DFT results

When extra O atom at an interstitial site near the amorphous Al2O3/amorphous In3GaZn2O8 interface (1.4 Å into the amorphous Al2O3 from interface 2, bonded to 1 Al + 2 O at charge +2, bonded to 3 Al + 1 In at charge -2, Fermi level at the VBM of amorphous In3GaZn2O8, against O2 molecules) is calculated with HISS (remark: one site in one model; not checked against measurements), the formation energy (charge +2) is 0.06 eV, the formation energy (charge +1) is 0.47 eV, the formation energy (charge 0) is 1.06 eV and the formation energy (charge -1) is 3.20 eV.

We ran DFT-HSE06 on interstitial O near the interface of amorphous Al2O3 on amorphous InGa3Zn2O8 (2.2 Å into the amorphous InGa3Zn2O8 from interface 1, bonded to 1 Al + 1 In + 1 Zn at charge +2, bonded to 2 Al + 1 Ga + 1 Zn at charge -2, Fermi level at the VBM of amorphous InGa3Zn2O8, against O2 molecules) (remark: one site in one model; the defect moves or rebonds away from this site; its depth differs with its charge; not checked against measurements) and found that its formation energy (charge -2) is 4.79 eV.

We ran RPBE//rev-vdW-DF2 on CH3CH2O on EtCp-precovered Rh(111) (1.9 EtCp/nm²) (surface cell area 1.57 nm²) (remark: the same calculation in rev-vdW-DF2 missed its lab check on clean surfaces) and found that its formation energy (against CH4(g), H2O(g) and H2(g)) is 2.27 eV.

We ran HISS on O-vacancy defect near the interface between Al2O3 and Si(001) (2.3 Å into the amorphous Al2O3 from interface 2, the lower (001) face of Si against Al2O3, at a site bonded to 3 Al, Fermi level at the VBM of Si, against O2 molecules) (remark: one site in one model; not converged with the cell's size; a lower structure may be missing; not checked against measurements) and found that its formation energy (charge +2) is 4.04 eV.

We ran DFT-HSE06 on H_i near the nitrided SiO2/4H-SiC(11-20) interface (3.7 Å into the 4H-SiC from interface 1, bonded to 1 C + 1 Si at charge +1, bonded to 3 Si at charge -1, Fermi level at the VBM of 4H-SiC, against H2 molecules) (remark: one site in one model; not checked against measurements) and found that its formation energy (charge +1) is 0.50 eV, its formation energy (charge 0) is 2.98 eV and its formation energy (charge -1) is 4.24 eV.

We ran HSE06+D3(BJ) on interstitial O near the interface of amorphous SiO2 on monolayer MoS2 (0.2 Å into the monolayer MoS2 from interface 1, bonded to 1 S at charge 0, bonded to 1 S at charge -2, Fermi level at the VBM of monolayer MoS2, against O2 molecules) (remark: one site in one model; a charge may be bound only by the small cell; not checked against measurements) and found that its formation energy (charge -1) is 1.47 eV.

We ran rev-vdW-DF2 on atomic N adsorbed on Si-terminated tetragonal WSi2(112) precovered with 14.5 Si per nm² (1.24 nm² cell) (remark: this method missed its lab check on clean surfaces; the search may have missed a lower arrangement of the layer) and found that its formation energy (against NH3(g) and H2(g)) is -0.88 eV and its change in adsorption energy from the clean surface (positive if weaker) is -0.75 eV.

When interstitial hydrogen near the Si(001)/SiO2 interface (model 2) (0.1 Å from interface 1 into the Si, 2×Si bonds at Q = +1, 1×Si bonds at Q = -1, EF at Si valence-band top, chemical potential from the isolated H2 molecule) is calculated with HISS (remark: one site in one model; its depth differs with its charge; not checked against measurements), the formation energy (charge +1) is 0.28 eV.

When H_i in the interfacial region of GeO2 on Ge(001) (2.5 Å into the Ge from interface 2, bonded to 1 O at charge +1, bonded to 1 Ge at charge -1, Fermi level at the VBM of Ge, against H2 molecules) is calculated with HISS (remark: one site in one model; includes a wider rearrangement of the stack; not checked against measurements), the formation energy (charge 0) is 1.67 eV and the formation energy (charge -1) is 2.05 eV.

When O(ads) on HfN(100), Hf/N-terminated is calculated with rev-vdW-DF2 (remark: this method missed its lab check), the formation energy (against H2O(g) and H2(g)) is -1.16 eV.

When cyclo[CCHCHCHCH] adsorbed on Mo/N-terminated β-Mo2N(001) is calculated with r2SCAN+rVV10//rev-vdW-DF2 (remark: the same calculation in rev-vdW-DF2 missed its lab check), the formation energy (against CH4(g) and H2(g)) is 4.75 eV.

We ran DFT-HSE06 on a Ge-site vacancy close to the SiO2/Si0.25Ge0.75(001) interface with relaxed Si0.25Ge0.75 (interface 2, 3.3 Å on the Si0.25Ge0.75 side, 3 Ge + 1 Si coordination at the site, EF = EV of Si0.25Ge0.75, vs. Ge) (remark: one site in one model; the defect moves or rebonds away from this site; its rebonding leaves an atom further out short of a bond; not converged with the cell's size; not checked against measurements) and found that its formation energy (charge -4) is 5.74 eV.

We ran optB88-vdW//rev-vdW-DF2 on MoCl2 on Si-terminated Mo3Si(110) with 17.7 preadsorbed Si atoms per nm² (surface cell area 1.35 nm²) (remark: the same calculation in rev-vdW-DF2 missed its lab check on clean surfaces; the surface itself rearranges; an adsorbed state may be short-lived; the search may have missed a lower arrangement of the layer) and found that its formation energy (against Mo(s), HCl(g) and H2(g)) is -2.19 eV and its change in adsorption energy from the clean surface (positive if weaker) is -0.01 eV.

We ran HISS on an O atom in an interstitial position near the boundary between orthorhombic Hf0.5Zr0.5O2(100) and amorphous Al2O3 (2.4 Å into the amorphous Al2O3 from interface 1, bonded to 4 Al at charge 0, bonded to 3 Al at charge -2, Fermi level at the VBM of orthorhombic Hf0.5Zr0.5O2, against O2 molecules) (remark: one site in one model; not checked against measurements) and found that its formation energy (charge 0) is 0.91 eV.

We ran DFT-r2SCAN on extra O atom at an interstitial site near the amorphous Al2O3/amorphous SiO2 interface (5.5 Å into the amorphous SiO2 from interface 1, bonded to 2 Si at charge +1, bonded to 2 Si at charge -2, Fermi level at the VBM of amorphous Al2O3, against O2 molecules) (remark: one site in one model; includes a wider rearrangement of the stack; the defect moves or rebonds away from this site; its depth differs with its charge; not checked against measurements) and found that its formation energy (charge -1) is 1.78 eV.

When CH2CH2OH adsorbed on the (0001) surface of ruthenium precovered with 1.3 dmpd per nm² (1.59 nm² cell, dmpd: 2,4-dimethylpentadienyl) is calculated with r2SCAN+rVV10//rev-vdW-DF2 (remark: the same calculation in rev-vdW-DF2 missed its lab check on clean surfaces), the formation energy (against CH4(g), H2O(g) and H2(g)) is 1.41 eV.